Calculated properties

hybrid DFT (HSE06) predicts that BaMg3Al2Ge2O10F2 (#5) has a net magnetic moment μ of 0.00 μB per atom.
the study of a defect (r²SCAN+rVV10, against HSE06's band edges) predicts that B on C's site in GeSi3C4 (Pmn21) has a mid-gap defect formation energy in the most favourable chemical-potential limit of 1.47 eV.
the study of adsorption in HSE06+D4 (starting from r²SCAN's structures) predicts that the Ni2ZnAl (110) surface (#225) has an adsorption energy E_ads of COOH calculated using HSE06 with the D4 dispersion correction of -1.70 eV, an adsorption energy E_ads of HCOO calculated using HSE06 with the D4 dispersion correction of -2.01 eV and a HSE06+D4 adsorption energy difference (COOH minus HCOO) of 0.31 eV.
DFT (r2SCAN) gives lead dioxide (#129) a computed energy band gap of 1.05 eV. As measured, PbO2 (β, P42/mnm) has an optical gap of 1.7 eV.
DFT (r2SCAN) predicts that ordered Sr0.5Ca0.5Er3Ir7Si7 (#25) has a ρ_calc of 11.53 g/cm3, an energy above the lowest-energy combination of other phases of 32 meV atom⁻¹ and an electronic DOS g(EF) of 0.34 per eV per atom.
r²SCAN+rVV10 predicts that Na2BiS2 (#2) has a K0 of 24 GPa.
DFT (r2SCAN) gives Fe9Al (#123) a V/N of 11.9 Å^3/atom.
RPBE gives the CrNb5AsTe7 (10-1) surface (#6) (slab: large) a N adsorption energy (RPBE) of -0.53 eV.
DFT (r2SCAN) predicts that Lu2CrO6 (C2/c) has a computed energy band gap of 0.97 eV.
hybrid DFT (HSE06) predicts that Rb6PbBr8 (#148) has a computed minimum vertical gap between the valence and conduction bands of 4.99 eV and a bandgap calculated with spin–orbit coupling (SOC) of 4.10 eV.
r²SCAN+U gives Mn3In3HfSbO12 (#146) a ρ_calc of 6.53 g/cm3.
r²SCAN+rVV10 predicts that Ba8As2Se5 (#139) has a K0 of 33 GPa.